LiScSeTe in R3m / SCAN+rVV10 / harmonic mean of the directional hole effective masses: 0.943 mₑ
cubic intermetallic TaCoNiGa in F-43m, No. 216, on the lattice of TaCoNiAl / DFT-PBEsol / K0: 218 GPa
monoclinic HfZr2S3Te3 in Cm, No. 8 / r2SCAN+D3(BJ) / formation energy per atom: -1.44 eV atom⁻¹
rhombohedral CdH12TeO9 in R3, No. 146 / DFT-PBEsol / atomic volume: 9.2 Å³ per atom
orthorhombic BaPtO3 (barium platinate) in Cmcm, No. 63 / hybrid DFT (HSE06) / atomic volume: 13.6 Å³ per atom
trigonal Zn4STe3 in P3m1, No. 156 / WC / me*: 0.11 mₑ
trigonal V2Nb3MoC4 (vanadium niobium molybdenum carbide) in P3m1, No. 156 / rMS-RPBEl / calculated band gap: 0.00 eV
hexagonal intermetallic CaAu2Al in P63/mmc, No. 194 / PET-OMAD-S (machine-learned potential) / Hill-averaged shear modulus GH: 32.32 GPa / Hill-averaged Young's modulus: 84.24 GPa / elastic tensor component C11: 135.3 GPa / elastic tensor component C12: 76.34 GPa / elastic tensor component C13: 44.35 GPa / elastic tensor component C33: 80.39 GPa
KMgF3 in Pm-3m, on the lattice of KCdF3 / DFT (LDA) / calculated band gap: 5.16 eV
Mg2AlVO6 in R3 / DFT (r2SCAN) / atomic volume: 9.6 Å³ per atom
Sr2NiO4 in I4/mmm, spins alternating (101) planes / DFT (r2SCAN) (remark: doubtful: it includes the strain energy of another functional's geometry) / energy with respect to the ferromagnetically initialized state: -0.99 meV per Ni atom
hexagonal intermetallic URhIn in P-62m, No. 189, +1% biaxial strain in the (0001) plane / DFT (r2SCAN) / electronic DOS in a window of about ±0.2 eV centered on the Fermi energy: 1.153 states/eV per atom / spin polarisation in the vicinity of the Fermi level: 38.21 % / highest spin magnetic moment among all atomic sites: 2.264 μB